Within r²SCAN+rVV10, a Cl atom (bonded to Si of the surface) of reacted SiH2Cl2 (split into ClH2Si (on Ge) and Cl (on Si)) on bare Si0.5Ge0.5(100) in the p(2×2) buckled-dimer reconstruction (adsorbed at a surface density of 0.82 × 10¹⁴ per cm²) (remark: one random arrangement of the alloy; other products may be lower) is found to have a bond length Cl-Si (to the surface) of 2.09 Å and a height above the adsorbate-free surface's top heavy atom of 1.5 Å.